{"compound": "clean (0001) surface of α-quartz SiO₂, reconstructed into siloxane bridges", "system": "C atom (in C2H6N; bonded to 3 H and N; one of 2 alike) of the adsorbed product of the step SiMe3(NMe2) → SiMe3* + NMe2*, coverage 0.70 per nm²", "method": "r2SCAN ΔSCF on r2SCAN+rVV10 geometries", "remark": "not checked against measurements; the product may have lower forms", "core-level C 1s binding-energy shift (relative to C bonded to 3 H and N in gaseous SiMe3(NMe2)) [eV]": -0.09, "initial-state part of the C 1s shift (relative to C bonded to 3 H and N in gaseous SiMe3(NMe2)) [eV]": 0.73, "final-state (screening) part of the C 1s shift (relative to C bonded to 3 H and N in gaseous SiMe3(NMe2)) [eV]": -0.82}